DFT results

At the r²SCAN+rVV10 level, the band of the bend of OH bonded to Ge (the lower in wavenumber of 2 such; one mode per cell) at the reacting site after the step O-H* + SiMe3(NMe2) → O-SiMe3* + HNMe2 on OH/H-terminated Ge(100)-(2×1) (one of each per dimer, all OH on the same side of the dimer row) (computational cell 1.3 nm² in area) (remark: not checked against measurements; this method's intensities are noisy on Si and Ge, and weak ones by twofold or more; the product may have lower forms) shows an infrared intensity per cell for polarization perpendicular to the surface of 38 km/mol.

At the LAK with a full core hole on r²SCAN geometries level, the O atom (of those within 4 Å) whose 1s level changes most at an O vacancy (charge +2) in amorphous In-Ga-Zn oxide (In:Ga:Zn = 1:1:4) (remark: such values missed their lab check; a learned potential made the glass; some sites include a lasting rearrangement of the glass) shows an onset energy E_onset of the O K absorption edge at 0.25 Mb (average of 16 site values, 1 eV broadening, calibrated against the measured ZnO peak) of 531.78 eV, an oxygen K-edge X-ray absorption threshold, lowest of 16 sites, taken where the cross section reaches 0.25 Mb with 1 eV broadening and calibration against the measured peak of ZnO of 531.12 eV, an upper end of the range of oxygen K-edge onsets across 16 sites (defined at 0.25 Mb, 1 eV spectral broadening, energy axis calibrated with the measured ZnO peak) of 533.03 eV, a standard deviation (1σ) of the O K-edge absorption onset over 16 sites of 0.51 eV, a mean O K-edge absorption onset over the 4 sites bonded to 1 In, 1 Ga and 1 Zn (cross-section threshold 0.25 Mb, 1 eV broadening, calibrated to the measured ZnO peak) of 531.65 eV and an average K-edge X-ray absorption threshold of the 3 oxygen sites bound to 4 Zn, taken where the cross section reaches 0.25 Mb with 1 eV broadening and calibration against the measured peak of ZnO of 531.85 eV.